Ga4NP2Sb [No. 156] by r2SCAN+rVV10 => DOS near EF (about ±0.2 eV) 0.096 states/eV per atom
Zn2Co2Si [No. 164], at the lattice parameters of Co2Al2Si by LDA => DOS near EF (about ±0.2 eV) 0.561 states/eV per atom
MoSiC2 [No. 31] by HSE06 => DOS near EF (about ±0.2 eV) 0.481 states/eV per atom
Al2CoFe [No. 225], P = 15 GPa by PBEsol => DOS near EF (about ±0.2 eV) 0.836 states/eV per atom, ⟨vF⟩ 3.104 10⁵ m/s, arithmetic mean of the Voigt and Reuss shear moduli 154.8 GPa, E_VRH 386.5 GPa, elastic constant C11 414.2 GPa, elastic constant C12 177.6 GPa
Hf2Ti2O [P4/mmm] by AM05 => DOS near EF (about ±0.2 eV) 0.842 states/eV per atom
ZnYSi [No. 109], at the lattice parameters of LaZnSi by LDA => DOS near EF (about ±0.2 eV) 0.443 states/eV per atom
VW2Al3 [No. 123], at the lattice parameters of Ta3W2V by LDA => DOS near EF (about ±0.2 eV) 1.208 states/eV per atom, DOS spin polarization near EF 18.91 %, maximum spin magnetic moment on a single atom 0.879 Bohr magnetons
Sc2PN [No. 123], P = 4.5 GPa by r²SCAN => DOS near EF (about ±0.2 eV) 0.061 states/eV per atom
PdAuIn4 [P4/mmm] by optB88-vdW => DOS near EF (about ±0.2 eV) 0.373 states/eV per atom
MoRbSeO6 [No. 149] by AM05+U => DOS near EF (about ±0.2 eV) 0.194 states/eV per atom
W3Ti [No. 10] by HSE06 => DOS near EF (about ±0.2 eV) 0.655 states/eV per atom, ⟨vF⟩ 4.726 10⁵ m/s
cupric oxide [No. 131], uniaxial strain ∥ [001]: +2.4% by HSE06 => DOS near EF (about ±0.2 eV) 0.388 states/eV per atom, ⟨vF⟩ 3.870 10⁵ m/s